With HISS, we obtain for SrCu2SiSe4 (I-42m) a calculated energy gap of 2.35 eV.
With LDA, we obtain for WZr2S2Se4 (P3m1) a calculated energy gap of 0.00 eV.
With HSE06, we obtain for KHI2 (C2/c) a calculated energy gap of 4.69 eV.
Calculations on ordered MgS0.5Te0.5 (R3m) with SCAN+rVV10 yield a calculated energy gap of 2.00 eV.
Calculations on ordered Sn0.2Ge0.1Si0.7 (R3m) with r2SCAN+SOC yield a calculated energy gap of 0.18 eV.
With GW (G₀W₀@r2SCAN), we obtain for Cu3NaSe2 (P-3m1) a calculated energy gap of 1.15 eV.
Calculations on BaNiO3 (barium nickelate) (P63mc) (under uniaxial strain of +3% in the [11-20] direction, other dimensions fixed) with HISS yield a calculated energy gap of 3.80 eV.
With r2SCAN+D4, we obtain for MgZnSi (F-43m) a calculated energy gap of 0.00 eV.
Calculations on Au4CuAl (Cmmm) with HSE06 yield a calculated energy gap of 0.00 eV.
Calculations on VPd2Pt (P4/mmm) with revTPSS yield a calculated energy gap of 0.00 eV.
Calculations on NiSi2P3 (Imm2) with r2SCAN yield a calculated energy gap of 0.00 eV.
Calculations on Cs2CaCd2S4 (C2/m) with r2SCAN yield a calculated energy gap of 2.46 eV.